Computed values

| Compound | Symmetry | Case | Functional | Remark | Result |
|---|---|---|---|---|---|
| Ga3LaMg9 | P-1, no. 2 | Ag at the Mg position (12-fold site), 1 in every 18 substituted | DFT-r2SCAN | - | lattice constant a 5.689 Å; lattice constant b 7.502 Å; lattice constant c 7.539 Å; mean distance from the doped site to its 12 nearest neighbours 3.057 Å; change in volume per atom -1.601 % |
| CuMg5 | - | (10-10) film, ~9 Å thick ({11-20} of the parent hexagonal lattice), outermost Mg replaced by In | sX-LDA | - | calculated band gap 0.00 eV |
| delafossite CuGaO2 | R-3m | (10-10) surface, 6.0 Å film | DFT-HSE06 | doubtful: it includes the strain energy of another functional's geometry | surface energy 2.01 J/m2 |
| Zr2S | P63/mmc, no. 194 | Hf at the Zr position, 1 in every 16 substituted | DFT-HSE06 | - | substitution energy 0.10 eV |
| Ag2RhMg3 | P4/mmm, no. 123 | (101)-oriented surface, 9.1-Å-thick slab | DFT-PBEsol | - | work function 3.81 eV |
| Sc6WSi7 | C2/c | far pair | r2SCAN+SOC | doubtful: the average over energy may be far from the value at the Fermi level itself, and can even change the other way | density of states within about 0.4 eV of the Fermi level 0.463 states/eV per atom |
| Eu3B2O6 | R-3c | neutral O vacancy, 44-atom cell | PBE0 | - | calculated widest gap near the Fermi level 2.981 eV; calculated gap between filled and empty levels 2.981 eV; net spin moment of the cell 84 μB; largest spin moment on one atom 6.845 μB |
| Co2Ru4NbTa | Pmm2, no. 25 | neutral vacancy on the Ru sublattice (site 3 of 4), 32-site supercell | WC | - | density of states within about 0.4 eV of the Fermi level 1.150 states/eV per atom |
| SnMg2SrSi | I4mm, no. 107 | - | DFT (LDA) | - | bulk modulus 51 GPa |
| Hf5Pd3 | P4/mmm | (110) surface, 9.1 Å film | DFT-HSE06 | doubtful: it includes the strain energy of another functional's geometry | surface energy 1.77 J/m2 |
| CsPrS2 | R-3m | (11-20) surface, 4.2 Å film | DFT-r2SCAN | - | net magnetic moment 0.50 μB/atom |
| CuTa2O6 (copper(II) tantalate) | P-1, no. 2 | (001)-oriented surface, 11.9-Å-thick slab | MACE-MPA-0 (machine-learned potential) | not the ground state | surface energy 1.20 J/m2 |